| crystal | symmetry | theory | average volume per atom [Å³ per atom] |
|---|---|---|---|
| BaS7 | No. 5 | r²SCAN | 28.9 |